[r2SCAN ΔSCF] diamond-cubic Ge (Fd-3m), As on Ge's site next to As on Ge's site, at the measured lattice, charge 0, atom: Ge with 3 Ge at 2.44 to 2.46 Å and 1 As at 2.47 Å, 2.5 Å from the defect (remark: such values missed their lab check; one k-point can split like atoms by about 0.3 eV): ΔEB(Ge 2p) relative to the perfect crystal = 0.13 eV, initial-state contribution to the Ge 2p core-level shift relative to the perfect crystal = 0.12 eV, final-state relaxation contribution to the Ge 2p BE shift from the perfect-lattice value = 0.01 eV